| compound | space group | method | optical dielectric constant (real part, 633 nm) | imaginary dielectric function ε$_{2}$(633 nm) |
|---|---|---|---|---|
| cubic CuSn$_{2}$S$_{4}$ | Fd-3m, #227 | DFT-r2SCAN | 8.0 | 5.1 |
| tetragonal V$_{5}$Si$_{2}$P | I4/mcm, #140 | DFT-r2SCAN | 1.1 | 21 |
| AgPSe | Pnma | DFT-r2SCAN | 12 | 5.0 |
| Ca2Ni2Au | Immm | DFT-r2SCAN | -0.49 | 15 |
| tetragonal HfTiMoRh | P4mm, #99 | DFT-r2SCAN | 0.06 | 24 |
| monoclinic Ba$_{5}$InBr$_{5}$ | C2/m, #12 | r2SCAN+rVV10 | 1.7 | 4.2 |
| orthorhombic Pd$_{8}$AgGe$_{2}$ | Immm, #71 | DFT-r2SCAN | -10 | 20 |
| orthorhombic ScPTe | Pnma, #62 | DFT-r2SCAN | 19 | 17 |